Simulation summary

| crystal | space group | method | result |
|---|---|---|---|
| Ca$_{2}$Zn$_{4}$GeSi$_{3}$ | #115 | DFT-r2SCAN | number of 3p electrons per silicon atom in filled states 4.0; centre of gravity of the occupied Si 3p states with respect to the Fermi energy -3.24 eV |
| HgS$_{2}$O$_{6}$F$_{2}$ | #147 | r2SCAN+rVV10 | E$_{hull}$ 0.0 meV atom⁻¹; cohesive energy 3.76 eV atom⁻¹; volumetric mass density 4.15 g/cc; formation energy with SOC -1.416 eV atom⁻¹ |